DFT results

oxygen interstitial close to the amorphous HfO2/amorphous Al2O3 interface, distance to interface 2 = 4.4 Å, in a-HfO2, local coordination 1 Hf + 2 O at q = +2, 3 Hf at q = -2
functional: TASK
remark: one site in one model; the glass itself may hold the carrier; not converged with the cell's size; the same calculation in HSE06 missed its lab check
(0/-2) charge transition level above the a-HfO2 VBM: 0.44 eV